At the r²SCAN level, a Li–S defect pair (Li_i–S_O) in wurtzite zinc oxide [P6_3mc] (charge state +1) shows a Q_Zn (Bader, single atom at r = 3.3 Å from the defect centre) of 1.21 e, an average partial charge from Bader analysis of 2 zinc atoms 3.5 Å away from the defect center of 1.25 e and a Q_O (Bader, single atom at r = 4.0 Å from the defect centre) of -1.27 e.
According to r²SCAN, a Re-on-Ga substitution (ReGa) in IGZO (InGaZnO4) [P2/m] (host with row-type Ga–Zn order, defect in charge state q = +4) has an average partial charge from Bader analysis of 4 zinc atoms 3.5 Å away from the defect center of 1.34 e, a Q_O (Bader, single atom at r = 3.7 Å from the defect centre) of -1.28 e and a Q_In (Bader, single atom at r = 3.8 Å from the defect centre) of 1.94 e.